Calculations on the gas-phase dissociation YH(OMe)2 → YH(OMe) + OCH3 with r²SCAN-D4//ωB97X-D3(BJ) (remark: not checked against measurements) yield a bond dissociation energy at 0 K of 4.68 eV. With dielectric-dependent range-separated hybrid r²SCAN, we obtain for Ge_Sn defect in a free-standing SnO monolayer a most stable charge state for EF at midgap of 0.00 e, a highest stable charge state of 2 e and a most negative thermodynamically stable charge of 0.00 e. With r²SCAN, we obtain for an O atom (bonded to 3 Ga; 2.60 Å from the defect) at an O vacancy holding two H (charge 0; as two H on metals; the missing O was bonded to 3 Ga; nearest metals Ga at 1.8 Å, Ga at 1.8 Å, Ga at 2.5 Å, Ga at 3.1 Å and Ga at 3.5 Å) in Ga₂O₃ (amorphous) (remark: such values missed their lab check; a learned potential made the glass) a ¹⁷O C_Q of 6.43 MHz and a quadrupole asymmetry parameter η of 0.34. Calculations on Bi-substituted 3C-SiC (F-43m, 1.56% of the C sublattice, dopant concentration 7.6×10²⁰ cm⁻³) (periodic array of neutral dopants, at the undoped r2SCAN lattice, no spin-orbit coupling) with LAK on r²SCAN geometries (remark: not checked against measurements) yield a spectral weight of the unfolded band at the Fermi surface of 68 %, a Bi character of the band at the Fermi surface of 4.3 % and a fraction of the band on the replaced host atom prior to doping, at the Fermi surface of 0.4 %. Calculations on polar orthorhombic (Pca21) HfO₂ with Sc on 6.25% of the cation sites and Ta on 6.25% of the cation sites (stress-free, one quasi-random Hf28Sc2Ta2O64 cell) with GGA-PBEsol (remark: not checked against measurements) yield a polycrystalline bulk modulus in the Hill approximation of 216 GPa and a Hill-averaged shear modulus of 112 GPa. With HISS, we obtain for iridium incorporated on the aluminum sublattice (Ir_Al) in sapphire (Al₂O₃) (net spin 2 μB at charge +2 and 1 μB at charge +1) (remark: from an extrapolated curve; such barriers missed their lab check, and real ones can be far lower) a hole capture barrier Eb (classical, CCD, initial charge state q = +1) of 0.04 eV. With r²SCAN+rVV10, we obtain for (Be, Sn)-codoped w-AlN with Be on 12.5% and Sn on 12.5% of cation sites (stress-free, one quasi-random Al36Be6Sn6N48 cell) an effective coordination number (ECN) of N of 3.9 and a mean bond length around N of 1.897 Å. Calculations on the reaction SiH3* → SiH2* + H* (decomposition of an adsorbed fragment; the group's H moves to a surface Ge atom that is three or more bonds from its site, and its Si atom bonds to a surface Ge atom that is two bonds from its site) at the two atoms of one dimer (Ge-SiH3 and Ge-H) on otherwise clean Si(001)-(2×1) with all first-layer atoms being Ge (2.36 nm² cell) with RPBE//r²SCAN+rVV10 (remark: not checked against measurements; a state with two lone dangling bonds may have a lower, spin-polarized form) yield a reaction energy (negative = exothermic) of 0.58 eV.